First-principles data

At the DFT-PBEsol level, hexagonal Li2Ba2BiAs (P-6m2) shows an energy of formation of -0.92 eV/atom. At the DFT-r2SCAN level, tetragonal Zr4Ta4SiGe3 (I4mm) shows an energy of formation of -0.72 eV/atom. At the DFT-PBEsol level, hexagonal AgCu2Ga (P-6m2) shows an energy of formation of 0.01 eV/atom. At the MS0 level, orthorhombic K2OsO2Br2Cl2 (Fmmm) shows an energy of formation of -1.26 eV/atom. According to DFT-PBEsol, rhombohedral Ta2V3Ni (R-3m) has an energy of formation of -0.16 eV/atom. At the DFT-HSE06 level, trigonal AlSiCN (P3m1) shows an energy of formation of -0.90 eV/atom. According to DFT-PBEsol, monoclinic NbNO (C2/m) has an energy of formation of -1.79 eV/atom. At the DFT-PBEsol level, monoclinic SnSiS2Se2 (C2) shows an energy of formation of -0.43 eV/atom. According to DFT-HSE06, tetragonal Rb2MnSnS4 (I-42m) has an energy of formation of -1.04 eV/atom. At the DFT-PBEsol level, rhombohedral LiCa2AgI6 (R3) shows an energy of formation of -1.41 eV/atom. At the RPA@r2SCAN level, Sn2Se3 (P-3m1) (remark: doubtful: it includes the strain energy of another functional's geometry) shows an energy of formation of -0.35 eV/atom. According to DFT-r2SCAN, tetragonal Y2Hf2RuIr3 (I4mm) has an energy of formation of -0.89 eV/atom. According to DFT-PBEsol, tetragonal RhNiSb (P4/nmm) has an energy of formation of -0.30 eV/atom. At the PET-OMat-S (machine-learned potential) level, monoclinic AlB3SbAs3 (Cm) shows an energy of formation of 0.18 eV/atom. At the vdW-DF level, Ag3VTe4 (P-43m) shows an energy of formation of -0.06 eV/atom. At the DFT-r2SCAN level, WSnO4 (P213) shows an energy of formation of -2.00 eV/atom. Experimentally, WSnO4 (phase not stated) has a formation enthalpy of -1163 kJ/mol (298 K).